PbSb2O6 [P-31m], +2% biaxial strain in the (0001) plane, other dimensions held
functional: DFT-PBEsol
hole effective mass (harmonic mean over directions): 0.700 m_e
E_strained − E_unstrained: 11.25 meV/atom
avg. in-plane stress (+ = tension): 6.263 GPa

CaMg2Sb2 [P-3m1]
functional: WC
hole effective mass (harmonic mean over directions): 0.210 m_e

zincblende aluminum arsenide, uniaxial strain ε = +1% along [001]
functional: DFT-r2SCAN
hole effective mass (harmonic mean over directions): 0.267 m_e
E_strained − E_unstrained: 0.575 meV/atom
σ_uniaxial (tensile > 0): 0.835 GPa

zinc-blende BP [F-43m], at 10 GPa
functional: DFT-r2SCAN
hole effective mass (harmonic mean over directions): 0.259 m_e

CuAu-ordered InGaP₂, -2% (001) biaxial strain
functional: AM05
hole effective mass (harmonic mean over directions): 0.175 m_e
E_strained − E_unstrained: 6.669 meV/atom
avg. in-plane stress (+ = tension): -2.365 GPa

Li₄I₃Br [Pm3̄m]
functional: vdW-DF
hole effective mass (harmonic mean over directions): 0.861 m_e

half-Heusler TiNiGe
functional: DFT-PBEsol
hole effective mass (harmonic mean over directions): 0.877 m_e
polycrystalline shear modulus in the Voigt-Reuss-Hill approximation: 90.42 GPa
polycrystalline Young's modulus (Hill): 228.3 GPa
elastic stiffness c11: 263.8 GPa
elastic stiffness c12: 108.2 GPa

B2AsSb [R3m], at 8 GPa
functional: DFT-PBE
hole effective mass (harmonic mean over directions): 0.236 m_e

BeZnS₂ [P4̄m2]
functional: DFT-PBEsol
hole effective mass (harmonic mean over directions): 0.433 m_e
polycrystalline shear modulus in the Voigt-Reuss-Hill approximation: 46.48 GPa
polycrystalline Young's modulus (Hill): 118.4 GPa
elastic stiffness c11: 156.3 GPa
elastic stiffness c12: 35.41 GPa

SnSiO₄ [I4₁/amd]
functional: DFT-PBE
hole effective mass (harmonic mean over directions): 2.512 m_e

ZnTe (zinc telluride) [F4̄3m], biaxially strained by -1.5% in the (110) plane, cell otherwise fixed
functional: RPBE
hole effective mass (harmonic mean over directions): 0.216 m_e
measured: unstrained ZnTe (F-43m): hole mass = 0.6 m_e (300 K)

T2-MgAl₂C₂, +1.6% (112̄0) biaxial strain
functional: LDA (VWN)
remark: doubtful
hole effective mass (harmonic mean over directions): 0.619 m_e